Formula  Symmetry  Case  Functional  Result
trigonal Y2LuScO6  No. 156  Cl(O) center (next to 1 Lu and 3 Y), 1 of 18 replaced  GGA-PBE  calculated widest gap near the Fermi level 3.825 eV; calculated gap between filled and empty levels 0.000 eV
orthorhombic ordered ZnSe0.2Te0.8  No. 44  -  GGA-PBEsol  lattice constant a 4.227 Å; lattice constant b 21.12 Å; lattice constant c 5.955 Å; density 5.723 g/cm³; mean distance to the nearest neighbour 2.551 Å; shortest distance between two atoms 2.453 Å
GeSe2  I-42d  neutral O interstitial, 24-atom cell  GGA-PBE  largest shift of a host atom 0.660 Å
Li  -  (110) slab, ≈11 Å thick, Li → Sc substitution at the outermost Li sites  GGA-PBE  density of states within about 0.2 eV of the Fermi level 1.203 states/eV per atom